{"formula": "a single Fe adatom on Fe(100)", "xc": "RPBE", "adatom–Fe bond length (shortest) at the most stable site [Å]": 2.39, "had at the global-minimum site (zero at the clean surface's outermost atom) [Å]": 1.37, "Bader charge in the most favourable adsorption site [e]": -0.11, "abs(ms) of the adatom from Hirshfeld partitioning, lowest-energy adsorption site [μ_B]": 3.00}